Calculated properties

An O atom (bonded to 4 In; to 3 In without the defect; 2.40 Å from the defect) at interstitial H (charge -1; as H on metal; nearest metals In at 1.8 Å, In at 2.0 Å, In at 2.1 Å, Ga at 3.2 Å and In at 3.5 Å) in amorphous In-Ga mixed oxide with a molar In-to-Ga ratio of 2:1 was studied in r²SCAN (remark: such values missed their lab check; a learned potential made the glass; usually not the lowest form at this charge), where its ¹⁷O quadrupolar coupling constant C_Q equals 2.01 MHz and its electric field gradient asymmetry parameter equals 0.40. A Ge–Ge defect pair (Ge(Si)–Ge(Si)) in β-Si3N4 (P63/m) (charge -1, spin 1/2, about C1 symmetry, nucleus: Ge with 4 N at 1.87 to 1.93 Å, part of the defect and with the most spin) was studied in DD-PBE0 on HSE06 geometries (remark: this charge is never the stable one), where its Voronoi spin population of the atom equals 0.348 electrons. Within r²SCAN+rVV10//rev-vdW-DF2, the reaction cyclo[C(CHCH)CHCHCHCH]* → CHCHCHCHCCHCH* on Ni/Si-terminated NiSi(010) (axes b < a < c) (remark: not checked against measurements) is found to have a reaction energy with each species adsorbed separately of 0.15 eV. A F–La defect pair (F(O)–La(Zr)) in ZrSiO4 (I41/amd) (charge +1, spin 1/2, about C1 symmetry, nucleus: F with 1 Si at 1.65 Å, 1 La at 2.41 Å and 1 Zr at 2.48 Å, part of the defect, 5.44 Å from the atom with the most spin) was studied in HSE06 (remark: the defect's images may have set the spin's place), where its Voronoi spin population of the atom equals 0.000 electrons.